hexagonal Sc$_{3}$Mg$_{3}$PdAu$_{2}$ in P$\bar{6}$2m, #189 by r2SCAN → ΔE$_{f}$ -0.63 eV/atom
PbSn4S8 in R-3m by r2SCAN+rVV10 → Fermi-level DOS including spin-orbit effects 0.29 per eV per atom
tetragonal La$_{2}$Cu$_{4}$Al$_{3}$Sn in P$\bar{4}$m2, #115 by r2SCAN → resistivity–mean free path product along the worst axis 20.6 ×10⁻¹⁶ Ω m²
Ba12Pd6Au in Im-3 by r2SCAN → B$_{0}$ 16 GPa
orthorhombic Li$_{4}$Ra$_{3}$P$_{4}$ in Immm, #71 by r2SCAN → NN P–P separation 2.26 angstrom, shortest Li–P distance 2.74 angstrom, shortest Li–Ra distance 3.29 angstrom, shortest Ra–P distance 3.33 angstrom
rhombohedral YNi$_{3}$Al$_{9}$ in R32, #155 by r2SCAN → ⟨ε$_{2}$^inter⟩ (800–2500 nm) 18
tetragonal RbBa$_{2}$AcF$_{8}$ in I$\bar{4}$m2, #119 by r2SCAN → shortest Ac–F distance 2.53 angstrom, shortest Ba–F distance 2.68 angstrom, shortest Rb–F distance 2.81 angstrom
tetragonal Na$_{2}$PtF$_{6}$ (sodium hexafluoroplatinate) in P4$_{2}$/mnm, #136 by r2SCAN → average net Bader charge per Na atom 0.91 e, average net Bader charge per Pt atom 2.05 e, average net Bader charge per F atom -0.65 e